Calculated properties

formula & method & C-H distance in the transition state (breaking bond) [Å] & H-O distance in the transition state (forming bond) [Å] & magnitude of the transition state's imaginary frequency (rigid slab) [cm-1] & net Bader charge on the adsorbate in the transition state [e] & zero-point correction to the forward barrier [eV] \\
\hline
elementary step cyclo[CCHCHCHCHCH]* + O* -> cyclo[CCCHCHCHCH]* + OH* on the Ru(10-15) surface & rev-vdW-DF2 & 1.40 & 1.35 & 1557 & -1.31 & -0.15 \\